Simulation summary

Crystal	Space group	System	Theory	Remark	Defect formation energy [eV]
Ru5Rh7	P2/m	neutral Ru vacancy (next to 6 Rh and 6 Ru), 24-atom cell, Ru-rich	r2SCAN+rVV10	-	2.5
MgZn7O8	C2	neutral O vacancy (site 4 of 4), 32-atom cell, from the pure elements	GGA-PBEsol	-	4.2
KRbS₄Sb₂	#5	neutral Sᵢ defect, 32-atom supercell, referenced to the pure elements	HSE	doubtful: it includes the strain energy of another functional's geometry	0.8
GaGe₃Ir₄Y₂	#115	neutral V_Ir defect (site 3 of 3), 30-atom supercell, referenced to the pure elements	r²SCAN	-	1.2
AsGa₆In₂P₇	#8	neutral Ga_P defect (site 2 of 5), 32-atom supercell, referenced to the pure elements	GGA-PBEsol	doubtful	1.9
Cu₆Pt	#166	neutral V_Pt defect, supercell size: 28 atoms, chemical potential limit: Cu-rich	PET-OMat-S (machine-learned potential)	-	1.0
Au₄Cu₃	#139	neutral Au_Cu defect (13-fold site), supercell size: 35 atoms, chemical potential limit: Cu-rich	GGA-PBEsol	-	0.2
Ca4Ir	Pm-3m	neutral Ca vacancy (12-fold site), 40-atom cell, Ca-rich	r2SCAN+SOC	doubtful	0.4